{"compound": "an extra O atom in amorphous Ta36Si14N50", "system": "mean over cells, without zero-point energy", "method": "PBEsol on rescaled r²SCAN geometries", "remark": "not checked against measurements; the glass itself settled at a site, which makes this unsure; a cell of the glass isn't fully settled; a learned potential made the glass", "solution energy per atom at the most stable site relative to triplet O2 gas [eV]": -4.10}
{"compound": "slab model of the monoclinic HfO2 (110) surface (P21/c, free-standing, 8 cation layers)", "system": "NH3 uptake: 3 per 38 Å² per face", "method": "r²SCAN+rVV10", "remark": "the same calculation in HSE06 missed its lab check; some molecules are loosely bound and turn easily; sensitive to the arrangement of H; the k-mesh can miss a band edge", "IP (bulk VBM, average of both sides) [eV]": 5.49}
{"compound": "the gas-phase dissociation WCl5(NHMe)⁺ → WCl5 + NHMe⁺ (rearranged)", "method": "ωB97M-V//ωB97X-D3(BJ)", "remark": "not checked against measurements; far from the other functionals; the ion is at best metastable", "energy of dissociation at 0 K [eV]": -0.99}
{"compound": "clean TiN(100) versus amorphous SiO2 with a surface OH density of 4.1 per nm²", "system": "initial uptake of dicarbonyl(cyclopentadienyl)cobalt with no inhibitor, precursor pressure of 10 Pa", "method": "transition-state theory on rev-vdW-DF2//r²SCAN+rVV10 (no better than guessing on published processes)", "remark": "this method missed its lab check on sticking probabilities; first steps on ideal surfaces, not a film's selectivity; one patch of a glass that a learned potential made; the limits are for a further step that takes 1 s or no time; the slab has a lower form; this approach missed its lab check on selectivity; uptake on SiO2 may be too low; uptake on TiN(100) may be too high", "lower bound on log₁₀(r_TiN(100)/r_SiO2) at 350 °C": 2.1, "upper estimate of the log10 relative uptake rate, TiN (100) versus SiO2, at 350 °C": 13.9}